Computed values

| Formula | Space group | System | Theory | Remark | Result |
|---|---|---|---|---|---|
| Zr3Al | Pm-3m | r2SCAN structure | HSE | - | product of bulk resistivity and electron mean free path, ρ₀λ, for constant mean free path 14.6 ×10⁻¹⁶ Ω m² |
| W | Im-3m | under (110)[1-11] shear, all other stress components relaxed | r²SCAN | - | shear force per unit deformed area at 21% shear strain 18.4 GPa |
| monoclinic HfO2 | P21/c | vacancy–F defect pair (v_Hf–F_O), lowest-energy structure taken separately for each charge | r²SCAN | not checked against measurements | lowest eigenvalue of the elastic dipole tensor in charge state -3, with the Fermi level at the VBM (positive for lattice expansion) 3.6 eV; median eigenvalue of Pij for q = -3 and EF = Ev (positive = lattice expansion) 5.6 eV; most positive principal value of the elastic dipole tensor for charge state -3, Fermi level pinned at the VBM (positive for an expansive defect) 17.4 eV |
| [MoCl3(OH)(H2O)2] in aqueous solution | - | octahedral structure, 2S + 1 = 3 | B3LYP-D4/C-PCM with no outer waters | - | O-H bond distance (most positive H) 0.973 angstrom; E_ZPE 173.3 kJ/mol; CN(Mo) 6 |
| C15 LaNi2 | Fd-3m | r2SCAN structure | GGA-PBEsol | - | mean Fermi velocity vF 4.10 ×10⁵ m/s |
| gas-phase ligand exchange Cu(dmap)2 + BH3 → CuH(dmap) + BH2OCH(CH2N(CH3)2)(CH3) | - | dmap: 1-dimethylamino-2-propoxide | ωB97X-D3(BJ) | - | transition-state entropy at 298 K and 1 bar (relative to the separated reactants, doublet path, step 1 of 2) -173.7 J/(mol K); zero-point contribution to the transition-state enthalpy (relative to the separated reactants, doublet path, step 1 of 2) 19.5 kJ/mol |
| gaseous IO⁻ | - | singlet, anion of: iodine monoxide | ωB97X-D3(BJ) | - | zero-point energy correction 0.039 eV; harmonic vibrational wavenumber 632 cm-1 |
| β-Si3N4 | P63/m | Re-on-Si substitution (Re_Si), N↑ − N↓ equivalent to 1 μB at q = -4 and 2 μB at q = -5, higher-lying local minimum at q = -5 | DD-r²SCAN | one charge is never the lowest (negative U); an unsure charge correction; such values missed their lab check | relaxation energy in charge state -4, from the equilibrium geometry of charge state -5 0.91 eV; dimensionless Huang–Rhys coupling constant S for the defect relaxing in charge state -4 from its charge -5 geometry 33; accepting-mode phonon energy ħΩ for charge state -4, along the -4/-5 configuration coordinate 22 meV; relaxation energy in charge state -5, from the equilibrium geometry of charge state -4 1.29 eV; dimensionless Huang–Rhys coupling constant S for the defect relaxing in charge state -5 from its charge -4 geometry 38; accepting-mode phonon energy ħΩ for charge state -5, along the -4/-5 configuration coordinate 30 meV |